Calculated properties

Formula & Space group & System & Method & Result \\
\hline
TiAl2N3 & Cmmm, #65 & - & HSE06 & density of states within about 0.4 eV of the Fermi level 0.129 states/eV per atom \\
Ti2SnPb3O9 & P4/mmm, #123 & at 1.5 gigapascals & PBEsol & volume 12.4 Å³/atom \\